Calculated properties

TiN (Fm-3m), A step (close-packed, with a square microfacet) on the Ti-ended (111) surface, unreconstructed, one layer high, from the vicinal (113) surface with terraces 4.3 Å wide, second lowest-energy edge termination in PBEsol at midway chemical potentials, whose least coordinated atom is Ti with 3 neighbours, with 0.33 more N atoms per period than the crystal and its terraces would have by r2SCAN+rVV10 on rescaled PBEsol geometries (remark: run without spin, though a magnetic state lies lower; such dipoles came out smaller than the few measured ones) -> step dipole moment per period (positive if it lowers the work function) 0.544 D
CoSi$_2$, open step along [11-2] on the (111) surface, cubic fluorite, unreconstructed, terrace termination: full Si-Co-Si layer, step height: one layer, vicinal plane: (597), terrace width: 13.2 Å, edge: second lowest in PBEsol energy at midpoint μ, least coordinated edge atom: Si (CN 5), edge composition: stoichiometric by GGA-PBEsol (remark: such dipoles came out smaller than the few measured ones) -> step dipole moment per period (positive if it lowers the work function) 0.415 D
Pt (Fm$\bar{3}$m), step along [011] on the (100) surface, obtained from the unreconstructed stepped (5 $\bar{1}$ 1) surface with single-layer steps and 6.9 Å terraces by RPBE on rescaled PBEsol geometries (remark: such dipoles came out smaller than the few measured ones) -> step dipole moment per period (positive if it lowers the work function) 0.005 D
Ti (P63/mmc), open step along [1-100] on the (0001) surface, unreconstructed, one layer high, from the vicinal (11-29) surface with terraces 6.5 Å wide, mean of two alternating steps by RPBE on rescaled PBEsol geometries (remark: such dipoles came out smaller than the few measured ones) -> step dipole moment per period (positive if it lowers the work function) 0.712 D
Ni (Fm-3m), B step (close-packed, with a triangular microfacet) on the (111) surface, unreconstructed, one layer high, from the vicinal (553) surface with terraces 9.2 Å wide by LDA on rescaled PBEsol geometries (remark: such dipoles came out smaller than the few measured ones) -> step dipole moment per period (positive if it lowers the work function) 0.160 D
Rh (Fm$\bar{3}$m), step along [001] on the (110) surface, obtained from the unreconstructed stepped (210) surface with single-layer steps and 4.0 Å terraces by LDA on rescaled PBEsol geometries (remark: rough, as it depends on the slab's thickness; such dipoles came out smaller than the few measured ones) -> step dipole moment per period (positive if it lowers the work function) -0.005 D